DFT results

We ran DFT-PBEsol on Ga3Al2As5 [R3m] and found that its volume is 22.7 Å^3/atom.